With GGA-PBEsol, we obtain for the (11-20) surface of CdZnSe2 (space group R3m) (8.3 Å film) an EA of 4.16 eV.